compound, functional, interface energy [J/m²]
Au3Cu on AlN(000-1), DFT-r2SCAN, 1.70
TaSi2 on Ga2AsP(001), DFT-r2SCAN, 1.64
GaN(000-1)/TaPt2 interface, DFT-r2SCAN, 1.93
BAs(110)/YAu interface, DFT-r2SCAN, -1.19
InP(001)/MoSi2 interface, DFT-r2SCAN, 1.49
H-terminated diamond(110)/VSb2 interface, DFT-r2SCAN, -0.37
β-Ga2O3(010)/NiB interface, DFT-r2SCAN, 1.08
Ni2Si on GaP(001), DFT-r2SCAN, 1.39
AlN(000-1)/WB2 interface, DFT-r2SCAN, 1.80
Ge(111)/VB2 interface, DFT-r2SCAN, 1.50
β-Ga2O3(001)/TaSi2 interface, DFT-r2SCAN, 1.48
AlGaAs2(110)/Y interface, DFT-r2SCAN, -2.63
4H-SiC(0001)/YSe interface, DFT-r2SCAN, 1.77
"Er3Si5 on Si(001), with segregated H", DFT-r2SCAN, 0.90
PdH on GaN(0001), DFT-r2SCAN, 0.26
GaN(0001)/Mo interface, DFT-r2SCAN, 1.56